DFT results

[r2SCAN] a-HfO2–La2O3–ZrO2 (48.8 mol% HfO2, 22 mol% La2O3, 29.3 mol% ZrO2) (remark: a learned potential made the glass): zero-frequency dielectric constant = 20.8
[r2SCAN] amorphous Si93B7 oxynitride with 65% N (remark: a learned potential made the glass): zero-frequency dielectric constant = 6.92
[r2SCAN] a-ZnO–HfO2–In2O3 (76 mol% ZnO, 19.8 mol% HfO2, 4.2 mol% In2O3) (remark: a learned potential made the glass): zero-frequency dielectric constant = 14.6
[r2SCAN] amorphous Ge22Sb22Ga7Te49 (remark: a learned potential made the glass): zero-frequency dielectric constant = 34.1
[r2SCAN] a-Ta2O5–HfO2–Al2O3 (39.1 mol% Ta2O5, 43.8 mol% HfO2, 17.2 mol% Al2O3) (remark: a learned potential made the glass): zero-frequency dielectric constant = 16.2
[r2SCAN] a-SiO2–MgO–TiO2 (61 mol% SiO2, 32 mol% MgO, 7 mol% TiO2) (remark: a learned potential made the glass): zero-frequency dielectric constant = 5.95
[r2SCAN] a-TiO2–GeO2–Al2O3 (78.9 mol% TiO2, 15.8 mol% GeO2, 5.3 mol% Al2O3) (remark: a learned potential made the glass): zero-frequency dielectric constant = 21.7
[r2SCAN] a-Ge37Te29Se34 (at.%) (remark: a learned potential made the glass): zero-frequency dielectric constant = 15.2
[r2SCAN] a-ZrO2–Al2O3–Nb2O5–Y2O3 (52.9 mol% ZrO2, 19.1 mol% Al2O3, 16.9 mol% Nb2O5, 11 mol% Y2O3) (remark: a learned potential made the glass): zero-frequency dielectric constant = 19.3
[r2SCAN] a-SiO2–Al2O3–HfO2 (47.3 mol% SiO2, 18.3 mol% Al2O3, 34.3 mol% HfO2) (remark: a learned potential made the glass): zero-frequency dielectric constant = 8.44
[r2SCAN] amorphous In42Ga25Sn21Zn12 oxide (remark: a learned potential made the glass): zero-frequency dielectric constant = 14.0
[r2SCAN] amorphous In60Al40 oxide (remark: a learned potential made the glass): zero-frequency dielectric constant = 12.6